Computed values

According to DFT-PBEsol, Mn3MoRu2 in P4/mmm (remark: doubtful) has a v_t (polycrystal) of 3.006 km s⁻¹ and a θ_D from the mean sound velocity of 427.6 K.
According to WC, Nb6C3N2 in C2/m, no. 12 (remark: doubtful: it includes the strain energy of another functional's geometry) has a ΔH_f of -0.99 eV/atom.